| compound | space group | case | method | computed widest gap in the density of states around E_F [eV] | computed energy of the lowest unoccupied state relative to the highest occupied state [eV] | lab value |
|---|---|---|---|---|---|---|
| cinnabar (HgS) | P3221, #154 | sulfur-site tellurium, 1 in 12 | r2SCANh | 2.055 | 2.055 | undoped HgS (P3121): band gap = 2.0 eV (red form) |
| AsGa3P2 | Pmn21, #31 | - | r2SCAN+SOC | 1.584 | 1.584 | - |